Simulation summary

Within ωB97M-V/SMD//B3LYP-D4, the second transition state in the aqueous cleavage of the Si-H bond of Si(OSiH3)2(SiH3)-H (a cluster model of silicon's native oxide) by HF (3 further explicit waters, etchant at 1 mol/L, associative path; at this point: Si-H breaks and H transfer) is found to have a Wiberg bond index of the Si–H bond to the leaving group of 0.36, a charge of the central Si in Knizia's intrinsic atomic orbital scheme of 1.42 e and an IAO partial charge of the leaving hydrogen atom of -0.27 e. Within rev-vdW-DF2, the band of the Ge-H stretch of GeH bonded to Ge and two Si (2 modes per cell) at the reacting site before the step H* + H* → H2(g) (at two bonded surface atoms (Ge-H and Ge-H)) on H/Si(110) (1.3 nm² cell) (remark: not checked against measurements) is found to have an IR intensity per cell from the dynamic dipole normal to the surface of 31 km/mol. Within ωB97X-D3(BJ), an intermediate of the gas-phase silylation Mo(CH2CHCH2)Cp(CO)2 + Si2H6 → Mo(SiH3)Cp(CO)2 + SiH3CH2CHCH2 (singlet, whose only reacting bonds are the old Mo-C and the new Mo-Si, off the path) is found to have an interatomic distance R(Mo-C) for the bond cleaved during the reaction of 2.31 Å, a molybdenum-carbon bond order from Mayer analysis for the bond that the reaction breaks of 0.91, an interatomic distance for the Si–Si bond that undergoes cleavage of 2.84 Å, a Mayer bond index of the scissile Si–Si bond of 0.21, a molybdenum–silicon distance for the bond that the reaction forms of 2.56 Å and a Mayer bond order of the new Mo–Si bond made by the reaction of 0.79. Mo_In in indium phosphide (charge +1, 2 unpaired electrons, no free-carrier scattering, 1e20 defects/cm³) was studied in PBEsol (partly with r2SCAN force constants) + T-matrix and Boltzmann transport (remark: the same calculation in r2SCAN missed its lab check on dopants that give free carriers; the defect's scattering is probably a little low; leaves out scattering by the defect's spin or reorientation), where its lattice contribution to the thermal conductivity at 200 K equals 39.8 W/m-K, its lattice contribution to the thermal conductivity at 400 K equals 20.9 W/m-K and its lattice contribution to the thermal conductivity at 600 K equals 13.6 W/m-K. Within r2SCAN + defect scattering theory, Ta_Si in cobalt disilicide (space group Fm-3m, cubic) (remark: not checked against measurements) is found to have a specific residual resistivity (dilute limit) of 11.0 μΩ cm per at.%. Within detailed balance with unit sticking on rev-vdW-DF2, BH3 adsorbed on the Cu (111) facet (remark: this method missed its lab check on binding energies) is found to have a log10 of the desorption rate constant in s⁻¹ at 200 °C of 1.4, a log10 of the desorption rate constant in s⁻¹ at 300 °C of 4.0 and a log10 of the desorption rate constant in s⁻¹ at 400 °C of 5.8. A free-standing (110) nanofilm (thickness 0.22 nm) of molybdenum (space group Im-3m, cubic) (1 atomic layer) was studied in RPBE on rescaled r2SCAN geometries (remark: not checked against measurements; the relaxation wasn't fully converged), where its excess energy with respect to bulk at 0 K equals 2.773 eV per atom and its excess energy normalized by the nominal surface area at 0 K equals 3.12 J m⁻². the reaction of Si(NH2)2(OH)-NHSiH3 (Si3N4 cluster model) with two HF in water to break the Si–N bond (3 further explicit waters, etchant at 1 mol/L, its parts already together, an alternative to the lowest path found, associative path) was studied in PBE0-D3(BJ)/SMD//B3LYP-D4 (remark: this method missed its lab check; ωB97M-V's Si-N barriers are far below those from measured etch rates), where its maximum Gibbs energy rise from the reactants or any minimum to a later transition state at 25 °C equals 54.2 kJ/mol. an adlayer of atomic Cl on Al/Co-terminated CoAl(110) (0.91 nm² cell) was studied in r2SCAN+rVV10//rev-vdW-DF2 (remark: not checked against measurements; the energy of spin polarization is rev-vdW-DF2's; the slab's lower magnetic state isn't used), where its average formation energy per adsorbate at a coverage of 9.9 nm⁻², relative to gas-phase Cl2 equals -2.12 eV. an extra Rh atom in amorphous Hf41Si11N48 (relaxed from the largest voids, mean over sites) was studied in PBEsol on r2SCAN geometries (remark: the same calculation in r2SCAN missed its lab check; a learned potential made the glass; single hops understate the barrier to diffusion), where its lowest single-hop migration barrier equals 1.45 eV and its E_sol at the saddle point of the easiest hop, referenced to bulk Rh equals 0.76 eV. A surface Al atom (bonded to 6 Ni and 4 Al, and to Cl of the adsorbate; 0.1 Å below the adsorbate-free surface's top heavy atom; one of 3 alike) beside reacted WCl6 (split into Cl4W (on Al and Ni) and 2 × Cl (on Al and Ni)) on bare NiAl(110) (coverage 1.08 per nm²) was studied in RPBE ΔSCF on r2SCAN+rVV10 geometries (remark: its lab check passed, but had no case like this; its calibration, in a metal, may not carry over; other products may be lower), where its Al 2p3/2 core-level binding energy (CLBE, Fermi-level reference, aligned to one measured peak) equals 72.91 eV. A surface O atom (bonded to H and 2 Zr; 0.3 Å below the surface's top heavy atom; one of 3 alike) of ZrO2(-111) (monoclinic, hydroxylated, bridging OH at 4.5 nm⁻²) was studied in HSE06 ΔSCF on r2SCAN+rVV10 geometries (remark: its lab check passed, but had no case like this), where its binding energy Eb of the oxygen 1s level with respect to the vacuum level on a scale anchored to one measured peak equals 536.23 eV and its ΔBE(O 1s) vs. the substrate peak equals 1.59 eV. A Zn atom (bonded to 4 O at 1.92 to 2.10 Å) in amorphous In-Ga-Zn oxide (In:Ga:Zn = 5:1:3) (defect-free, quenched sample 3) was studied in r2SCAN with semicore states (remark: such values missed their lab check; a learned potential made the glass), where its ⁶⁷Zn NMR quadrupolar coupling parameter C_Q equals -23.9 MHz. Within LC-ωPBE-D3(BJ)/SMD//B3LYP-D4 with no outer waters, the formation of [MoO2(C2H5O2)(OH)(H2O)] and H2O from [MoO2(OH)2(H2O)] and C2H6O2 in aqueous solution (ligand, in any protonation state: ethylene glycol) (remark: not checked against measurements, and ωB97M-V/SMD's mean absolute error on binding constants is 8.1 log units) is found to have a log10 equilibrium constant (25 °C) of 1.8. Within GGA-PBEsol, a single W adatom at a step running parallel to the close-packed rows of W(110) (remark: the same calculation in r2SCAN+rVV10 missed its lab check on barriers) is found to have an upper-terrace diffusion barrier (hopping) of 0.988 eV, an edge-diffusion activation barrier at the lower step edge (hop mechanism) of 0.885 eV, a hopping barrier for interlayer transport down the step, measured from the upper-edge site of 2.256 eV, a Schwoebel barrier for hopping over the step edge (descent saddle less terrace saddle) of 1.740 eV, a step-descent barrier by exchange, from the upper step edge of 1.204 eV and an Ehrlich–Schwoebel barrier for exchange (step-descent saddle energy minus terrace saddle energy) of 0.688 eV. Cl_i in diamond (carbon) (charge +1, no free-carrier scattering, 1e20 defects/cm³) was studied in r2SCAN + T-matrix and Boltzmann transport (remark: this method missed its lab check on dopants that give free carriers), where its lattice contribution to the thermal conductivity at 200 K equals 795 W/m-K, its lattice contribution to the thermal conductivity at 400 K equals 392 W/m-K and its lattice contribution to the thermal conductivity at 600 K equals 344 W/m-K.